When cyclo[C(CH2CH3)(SiH3)CHCHCHCH] adsorbate on the Ni-terminated δ-Ni2Si(100) facet (axes b < a < c) is calculated with detailed balance with unit sticking on optB88-vdW//rev-vdW-DF2 (remark: the same calculation in rev-vdW-DF2 missed its lab check on binding energies), the base-10 logarithm of the desorption rate constant in s⁻¹ at 200 °C is -10.6, the base-10 logarithm of the desorption rate constant in s⁻¹ at 300 °C is -5.3 and the base-10 logarithm of the desorption rate constant in s⁻¹ at 400 °C is -1.6. When adsorbed MoO2Br on silicon-terminated MoSi2(10-11) (hexagonal polymorph) is calculated with detailed balance with unit sticking on rev-vdW-DF2 (remark: this method missed its lab check on binding energies), the base-10 logarithm of the desorption rate constant in s⁻¹ at 200 °C is -31.4, the base-10 logarithm of the desorption rate constant in s⁻¹ at 300 °C is -22.6 and the base-10 logarithm of the desorption rate constant in s⁻¹ at 400 °C is -16.5. When CH3CHCH2 on Si-terminated NbSi2(10-12) is calculated with detailed balance with unit sticking on rev-vdW-DF2 (remark: this method missed its lab check on binding energies), the base-10 logarithm of the desorption rate constant in s⁻¹ at 200 °C is 6.9, the base-10 logarithm of the desorption rate constant in s⁻¹ at 300 °C is 8.8 and the base-10 logarithm of the desorption rate constant in s⁻¹ at 400 °C is 10.1. When atomic bromine adsorbed on molybdenum (110) is calculated with detailed balance with unit sticking on rev-vdW-DF2 (remark: this method missed its lab check on binding energies), the base-10 logarithm of the desorption rate constant in s⁻¹ at 200 °C is -28.4, the base-10 logarithm of the desorption rate constant in s⁻¹ at 300 °C is -21.0 and the base-10 logarithm of the desorption rate constant in s⁻¹ at 400 °C is -15.8. When the cyclic surface species cyclo[CH(SiH3)CHCHCHCH] on the mixed cobalt/silicon-terminated CoSi(100) face is calculated with detailed balance with unit sticking on optB88-vdW//rev-vdW-DF2 (remark: the same calculation in rev-vdW-DF2 missed its lab check on binding energies; some starts fell apart, so it may be short-lived), the base-10 logarithm of the desorption rate constant in s⁻¹ at 200 °C is -2.5, the base-10 logarithm of the desorption rate constant in s⁻¹ at 300 °C is 1.1 and the base-10 logarithm of the desorption rate constant in s⁻¹ at 400 °C is 3.7. We ran detailed balance with unit sticking on rev-vdW-DF2 on C6H6/γ-TiAl(110) (Al-terminated) (remark: this method missed its lab check on binding energies) and found that its base-10 logarithm of the desorption rate constant in s⁻¹ at 200 °C is 10.5, its base-10 logarithm of the desorption rate constant in s⁻¹ at 300 °C is 11.2 and its base-10 logarithm of the desorption rate constant in s⁻¹ at 400 °C is 11.6. We ran detailed balance with unit sticking on RPBE//rev-vdW-DF2 on BH2Cl adsorbed on Rh(111) (remark: the same calculation in rev-vdW-DF2 missed its lab check on binding energies; some starts fell apart, so it may be short-lived) and found that its base-10 logarithm of the desorption rate constant in s⁻¹ at 200 °C is 1.2, its base-10 logarithm of the desorption rate constant in s⁻¹ at 300 °C is 3.9 and its base-10 logarithm of the desorption rate constant in s⁻¹ at 400 °C is 5.7. We ran detailed balance with unit sticking on r2SCAN+rVV10//rev-vdW-DF2 on SiBrCl3 adspecies on the Si termination of C54 TiSi2(111) (remark: the same calculation in rev-vdW-DF2 missed its lab check on binding energies) and found that its base-10 logarithm of the desorption rate constant in s⁻¹ at 200 °C is 12.7, its base-10 logarithm of the desorption rate constant in s⁻¹ at 300 °C is 13.3 and its base-10 logarithm of the desorption rate constant in s⁻¹ at 400 °C is 13.7. When the cyclic surface species cyclo[C(CH2)CHCHCHCH] on the mixed aluminum/scandium-terminated Al3Sc(111) face is calculated with detailed balance with unit sticking on optB88-vdW//rev-vdW-DF2 (remark: the same calculation in rev-vdW-DF2 missed its lab check on binding energies), the base-10 logarithm of the desorption rate constant in s⁻¹ at 200 °C is -7.4, the base-10 logarithm of the desorption rate constant in s⁻¹ at 300 °C is -3.0 and the base-10 logarithm of the desorption rate constant in s⁻¹ at 400 °C is 0.0. We ran detailed balance with unit sticking on rev-vdW-DF2 on C2H6 adsorbed on Ru(0001) (remark: this method missed its lab check on binding energies) and found that its base-10 logarithm of the desorption rate constant in s⁻¹ at 200 °C is 11.6, its base-10 logarithm of the desorption rate constant in s⁻¹ at 300 °C is 12.0 and its base-10 logarithm of the desorption rate constant in s⁻¹ at 400 °C is 12.2. We ran detailed balance with unit sticking on rev-vdW-DF2 on adsorbed AlH3 on Ni(111) (remark: this method missed its lab check on binding energies) and found that its base-10 logarithm of the desorption rate constant in s⁻¹ at 200 °C is -9.8, its base-10 logarithm of the desorption rate constant in s⁻¹ at 300 °C is -5.3 and its base-10 logarithm of the desorption rate constant in s⁻¹ at 400 °C is -2.1. We ran detailed balance with unit sticking on optB88-vdW//rev-vdW-DF2 on CH3CCH on Si-terminated TaSi2(10-12) (remark: the same calculation in rev-vdW-DF2 missed its lab check on binding energies) and found that its base-10 logarithm of the desorption rate constant in s⁻¹ at 200 °C is -7.6, its base-10 logarithm of the desorption rate constant in s⁻¹ at 300 °C is -3.2 and its base-10 logarithm of the desorption rate constant in s⁻¹ at 400 °C is -0.1.